{"formula": "ThAl2Ba3O8", "sg": "Pc, monoclinic", "xc": "r²SCAN", "atomic volume [Å3/atom]": 15.6}
{"formula": "GaAsSe", "sg": "R-3m, rhombohedral", "xc": "r2SCAN+rVV10", "atomic volume [Å3/atom]": 24.9}
{"formula": "Nb5Ba3O14N", "sg": "Pc, monoclinic", "xc": "r2SCANh", "atomic volume [Å3/atom]": 14.1}
{"formula": "Rb3Y2ScSe3S3", "sg": "C2/m", "xc": "r²SCAN", "atomic volume [Å3/atom]": 28.0}
{"formula": "SnPb3Ge4Te8", "sg": "Cm, monoclinic", "xc": "r2SCAN+rVV10", "atomic volume [Å3/atom]": 30.2}
{"formula": "BeK4P14", "sg": "P1, triclinic", "xc": "LAK", "atomic volume [Å3/atom]": 26.9}
{"formula": "chalcopyrite lithium indium ditelluride", "sg": "I-42d, tetragonal", "xc": "r2SCAN+rVV10", "atomic volume [Å3/atom]": 32.7}
{"formula": "Hf3OS5", "sg": "Cm", "xc": "r2SCAN+rVV10", "atomic volume [Å3/atom]": 21.4}